Computed values

Formula	Space group	Theory	net magnetic moment μ [Bohr magnetons per atom]
Ti2GeC MAX phase	P63/mmc	r2SCAN+rVV10	0.00
ScAu2In	Fm-3m	GGA-PBEsol	0.00
Cd3(BO3)2 (cadmium orthoborate)	P-1	r²SCAN	0.00
Y15GaZr16O56	R-3m	r²SCAN	0.00
Be8Sn7GeAs12P4	P1	r2SCANh	0.00
CuMnO3	P-1	r²SCAN	0.40
Pt5TlSi	P4/mmm	r²SCAN	0.00
AgHg2GaTe4	I-4	r2SCAN+rVV10	0.00
Ti4CrBi2	I4/mcm	r²SCAN	0.03
Rb2TeSe4	C2/m	r2SCAN+rVV10	0.00
cristobalite-type boron phosphate	I-4	r²SCAN	0.00
Nb6RuPd	Pm-3	GGA-PBEsol	0.00